Simulation summary

Crystal	Case	Method	Remark	Result
loss of one H atom from adsorbed CH₂CH(O)CHCH to the Ir(111) surface, leaving CH₂CH(O)CHC* and H*	-	optB88-vdW//rev-vdW-DF2	not checked against measurements	energy change of the surface reaction, each species adsorbed on its own -0.36 eV
the reaction Mo(CH2CHCH2)Cp(CO)2* + H* → MoCp(CO)2* + CH3CHCH2* on Mo(110)	-	RPBE//rev-vdW-DF2	this method puts whole depositions too far uphill	energy change of the surface reaction, each species adsorbed on its own -1.01 eV
bare Si(100) in the p(2×2) buckled-dimer reconstruction	reaction Si2H6 → SiH2(SiH3)* + H*, 1.18 nm² surface unit cell	r2SCAN+rVV10	not checked against measurements	reaction energy before product desorption, relative to the separated reactants -2.23 eV
amorphous SiO₂ with 4.1×10¹⁴ OH/cm²	reaction [C2H3O2]* + Ru(acac)2(CO)2 → [C2H3O2]Ru(acac)2(CO)* + CO (Ru(acac)2(CO)2 = bis(acetylacetonato)dicarbonylruthenium) at a full inhibitor layer of acetic acid (bound by AcOH + OH* → C2H3O2* + H2O; 3.4 per nm²), less one molecule per cell,, 1.45 nm² surface unit cell	HSE06-D3(BJ)//r2SCAN+rVV10	not checked against measurements; one patch of a glass that a learned potential made; the slab has a lower form	reaction energy before product desorption, relative to the separated reactants 0.25 eV